Q: What does HSE06 give for a defect pair of a gallium dopant on a zirconium site and a nitrogen dopant on an oxygen site (Ga$_\text{Zr}$–N$_\text{O}$) in baddeleyite (ZrO$_{2}$) (remark: Ga_Zr–N_O(+6) may not be converged)?
A: The (+6/+4) defect level above the top of the valence band is 0.41 eV and the (+6/+4) defect level below the bottom of the conduction band is 4.80 eV.

Task: estimate the r2SCAN+rVV10 with HSE06 band edges result for an iodine dopant on a tellurium site (I$_\text{Te}$) in pyrite-type MgTe$_{2}$.
Answer: ZPL for capture of a valence-band hole (initial charge state -1) 1.16 eV, E$_{rel}$ (h⁺ capture at q = -1) 0.27 eV, average phonon energy for hole capture in charge state -1 19 meV, lower-bound Huang-Rhys factor for capture of a hole by the defect with charge -1 14.8, ΔE$_{b}$ (classical, nonradiative hole capture, q = -1) 0.71 eV and emission peak energy for radiative hole capture in charge state -1 0.88 eV

Q: What does PBE0 give for C on Al's site next to a vacancy of Al in α-Al2O3 (R-3c)?
A: The (+3/+2) defect level above the top of the valence band is 0.58 eV, the (+2/+1) defect level above the top of the valence band is 1.13 eV, the (+1/0) defect level above the top of the valence band is 1.49 eV, the (0/−1) defect level above the top of the valence band is 1.80 eV and the (−1/−2) defect level above the top of the valence band is 2.10 eV.

Q: What does r²SCAN give for the (001) surface of LiUN2 (I41/amd) (ending in N over LiU)?
A: The calculated electronic band gap of the surface is 0.56 eV.

Task: estimate the r2SCAN with HSE06 band edges result for S vacancy in GeSiS4 (I-4).
Answer: photoluminescence linewidth at room temperature for recombination of a conduction-band electron with the defect in charge state +2 0.45 eV

Q: What does r²SCAN give for a (120)-oriented surface of K$_{2}$In$_{2}$B$_{2}$P$_{4}$O$_{18}$H$_{2}$ (P-1, No. 2) (outermost layer O, subsurface O and O)?
A: The calculated electronic band gap of the surface is 3.70 eV.

Task: estimate the r²SCAN result for a (101)-oriented surface of IrErSi (Pnma, No. 62) (outermost layer Er$_{2}$Si, subsurface Ir).
Answer: vertical relaxation of surface erbium (negative towards the centre of the slab) -0.01 Å and vertical relaxation of surface silicon (negative towards the centre of the slab) -0.11 Å

Task: estimate the HSE06 result for the (11-20) surface of BaSiF6 (R-3m) (ending in 2 F over BaSiF2, from the bulk band edges).
Answer: electron affinity χ 0.29 eV

Q: What does HSE06 give for a chemically disordered alloy of Zn$_{0.25}$Mg$_{0.75}$GeP$_{2}$ (I-42d, No. 122)?
A: The calculated E$_{g}$^SOC is 2.08 eV and the calculated bandgap bowing coefficient b is 0.00 eV.

Q: What does HSE06 give for a defect pair of an aluminum dopant on a gallium site and a sulfur dopant on an oxygen site (Al$_\text{Ga}$–S$_\text{O}$) in monoclinic Ga$_{2}$O$_{3}$ (remark: Al_Ga–S_O(+6) can rearrange into a lower defect; Al_Ga–S_O(+6) may not be converged; the host may rearrange around Al_Ga–S_O(+6); S_O(+4) may not be converged; the host may rearrange around S_O(+4))?
A: The complex binding energy (positive means attraction) for Fermi level at the host's own trapped hole's level is 0.54 eV.

Task: estimate the r²SCAN result for a (101)-oriented surface of Fe$_{2}$GdSi$_{2}$ (I4/mmm, No. 139) (outermost layer Gd, subsurface Fe and, on the other side, outermost layer Fe, subsurface Si).
Answer: γ$_{avg}$ 1.96 J/m2 and mean surface stress (f$_{xx}$ + f$_{yy}$)/2 (tension positive) -0.2 N/m

Q: What does HSE06 give for a (010)-oriented surface of C$_{2}$H$_{7}$GdO$_{8}$S (P-1, No. 2) (outermost layer H (out of HO), subsurface C (out of CH$_{2}$O), H$_{2}$O (out of CH$_{2}$O), H, C, O (out of HO) and H, from the bulk band edges)?
A: The IP is 7.91 eV.